{"formula": "Gd2Cu2AlGa5", "sg": "Amm2", "xc": "r²SCAN", "formation energy from the elements [eV atom⁻¹]": -0.51}
{"formula": "Ag2SiSe3", "sg": "Cc", "xc": "r²SCAN", "formation energy from the elements [eV atom⁻¹]": -0.34}
{"formula": "C8H8O2Se2", "sg": "No. 2", "xc": "r2SCAN+D3(BJ)", "formation energy from the elements [eV atom⁻¹]": -0.16}
{"formula": "TiCo6Ge5", "sg": "No. 65", "xc": "r²SCAN", "formation energy from the elements [eV atom⁻¹]": -0.10}
{"formula": "SnGe2STe2", "sg": "No. 44", "xc": "r²SCAN", "formation energy from the elements [eV atom⁻¹]": -0.10}
{"formula": "Zr2TaSb", "sg": "No. 123", "xc": "PBEsol", "formation energy from the elements [eV atom⁻¹]": -0.38}
{"formula": "TlYbF3", "sg": "No. 221", "xc": "PBEsol", "remark": "doubtful: two programs disagree under PBEsol", "formation energy from the elements [eV atom⁻¹]": -3.25}
{"formula": "ZnGeF6", "sg": "P-31c", "xc": "HSE06", "remark": "doubtful: it includes the strain energy of another functional's geometry", "formation energy from the elements [eV atom⁻¹]": -2.54}